WP2 (space group Cmc21)
functional: DFT-PBEsol
N(E) within ~0.2 eV of E_F: 0.181 states/eV per atom

HfVNb2N4 (space group P2/m, no. 10), under biaxial strain of -0.8% in the (100) plane
functional: DFT-PBE
N(E) within ~0.2 eV of E_F: 0.535 states/eV per atom
E_strain: 1.816 meV atom⁻¹
half-trace of the in-plane stress tensor (compression negative): -3.357 GPa

calcium iridate (CaIrO3) (space group Cmcm, no. 63), P = 8 GPa
functional: DFT-PBEsol
remark: doubtful
N(E) within ~0.2 eV of E_F: 0.591 states/eV per atom
largest atomic spin magnetic moment: 0.207 μ_B

MnPtGa (space group P63/mmc), -1.6% biaxial strain in the (0001) plane
functional: DFT (LDA)
N(E) within ~0.2 eV of E_F: 0.532 states/eV per atom
spin polarization near E_F: -36.95 %
largest atomic spin magnetic moment: 2.927 μ_B
E_strain: 9.701 meV atom⁻¹
half-trace of the in-plane stress tensor (compression negative): -7.255 GPa

CuGaF4 (space group Cmmm, no. 65)
functional: r2SCAN+D4
remark: doubtful
N(E) within ~0.2 eV of E_F: 0.189 states/eV per atom

molybdenum mononitride (MoN) (space group I4/mmm, no. 139)
functional: PBE+D3(BJ)
N(E) within ~0.2 eV of E_F: 0.477 states/eV per atom
relative energy E_rel vs. the NiAs-type polymorph: 313.7 meV atom⁻¹

ScAg2In (space group Fm-3m, no. 225), cell parameters taken from ScAg2Al
functional: DFT (LDA)
N(E) within ~0.2 eV of E_F: 0.372 states/eV per atom
⟨v_F⟩: 6.318 10⁵ m/s

Fe2S3 (space group R-3c)
functional: DFT-PBE
remark: doubtful
N(E) within ~0.2 eV of E_F: 0.349 states/eV per atom